Computed values

interstitial O2 molecule in a-InGaZnO of composition In:Ga:Zn = 1:3:2, at a site beside a void where it rests at charge 0 as a triplet O2 molecule, with O bonded to no metal, and O bonded to no metal; HSE06 (relaxed in HSE06) (remark: a learned potential made the glass; not checked against measurements, and a related check on crystals missed; one site in one model); (0/2-) thermodynamic transition level below the conduction band edge 0.38 eV; (0/-) thermodynamic transition level below the conduction band edge 0.28 eV; (-/2-) thermodynamic transition level below the conduction band edge 0.48 eV
anatase TiO2(101) fluorinated to 10.3 F per nm², reaction Ti* + 4 F* + 4 Sn(acac)2(g) → Ti vacancy + Ti(acac)4(g) + 4 SnF(acac)(g) at a top Ti atom (originally bonded to 4 O and 2 F), 1.16 nm² cell; r²SCAN+rVV10 (remark: this method missed its lab check on which materials etch); overall ΔE per removed atom 4.15 eV
gas-phase dissociative electron attachment e⁻ + MeSO3H → CH2SO2OH + H⁻, parent molecule: methanesulfonic acid; CCSD(T)//ωB97X-D3(BJ) (remark: not checked against measurements); thermodynamic energy threshold E_thr at 0 K 3.73 eV
NiAs-type BiRh, r2SCAN structure; r2SCAN (remark: the lattice has imaginary phonons at 295 K in one or more functionals); ρ₀λ product along a (constant mean free path approximation) 8.44 ×10⁻¹⁶ Ω m²; c-axis ρ₀λ figure of merit in the constant-mean-free-path approximation 12.0 ×10⁻¹⁶ Ω m²; resistivity-mean free path product ρλ in the constant-λ approximation (from the orientationally averaged conductivity) 9.36 ×10⁻¹⁶ Ω m²
clean Ru(0001) compared with amorphous SiO2 with an OH density of 4.1 nm⁻², initial uptake of (benzene)(1,3-cyclohexadiene)ruthenium after the inhibitor bis(dimethylamino)dimethylsilane (100 Pa; a full layer wherever it stays), precursor at 10 Pa; transition-state theory on rev-vdW-DF2//r²SCAN+rVV10 (no better than guessing on published processes) (remark: this method missed its lab check on sticking probabilities; first steps on ideal surfaces, not a film's selectivity; one patch of a glass that a learned potential made; the limits are for a further step that takes 1 s or no time; the slab has a lower form; this approach missed its lab check on selectivity; uptake on Ru(0001) may be too high; uptake on SiO2 is rough); lower limit of the common logarithm of the Ru(0001)-to-SiO2 uptake-rate ratio at 150 °C 16.6; lower limit of the common logarithm of the Ru(0001)-to-SiO2 uptake-rate ratio at 250 °C 13.5; upper estimate of log10 of the uptake rate on Ru(0001) relative to SiO2 at 150 °C 22.3; upper estimate of log10 of the uptake rate on Ru(0001) relative to SiO2 at 250 °C 20.7
reaction Ti(CH3)* → Ti* + CH3* on Al-terminated γ-TiAl(110); harmonic transition-state theory on r²SCAN+rVV10//rev-vdW-DF2 (remark: the same calculation in rev-vdW-DF2 missed its lab check on barriers; the energy of spin polarization is rev-vdW-DF2's; may be too high, as its change with spin is borrowed; the slab's lower magnetic state isn't used); log10 k_fwd (s⁻¹) at 200 °C 0.8; log10 k_fwd (s⁻¹) at 300 °C 3.0; log10 k_fwd (s⁻¹) at 400 °C 4.6; log10 k_b (s⁻¹ per site, unit coverages) at 300 °C 9.5
outward diffusion of O at the Al/Sc-terminated Al3Sc(111) surface, 1.1 O atoms/nm², from its most stable site up to 2.15 Å deep to that on the surface; r²SCAN+rVV10 + harmonic transition-state theory on rescaled rev-vdW-DF2 geometries and vibrations (remark: not checked against measurements); log10 of the rate coefficient in 1/s at 200 °C 8.6; log10 of the rate coefficient in 1/s at 300 °C 9.4; log10 of the rate coefficient in 1/s at 400 °C 9.9
interstitial O at the coherent interface of C54 TiSi2(001) with O-terminated α-quartz SiO2(0001), one solute atom per 0.59 nm², matched at 1:1 surface cells, rotated by 0.1°, SiO2 strained by -2.9% and -3.4%, with a the shortest axis and c the longest; r2SCAN (remark: not checked against measurements; an idealized interface, with no sites tried inside the SiO2); E_seg at the most stable site, relative to a bulk TiSi2 interstitial site (negative = bound) -2.89 eV